According to r²SCAN, hexagonal Co7Pr2B3 [P6/mmm, No. 191] has an average net Bader charge per Pr atom of 1.40 e, an average net Bader charge per Co atom of -0.18 e and an average net Bader charge per B atom of -0.52 e.
At the r2SCAN+rVV10 level, orthorhombic Sr2Cs3Br4Cl3 [Imm2, No. 44] shows an average net Bader charge per Cs atom of 0.88 e, an average net Bader charge per Sr atom of 1.58 e, an average net Bader charge per Br atom of -0.82 e and an average net Bader charge per Cl atom of -0.84 e.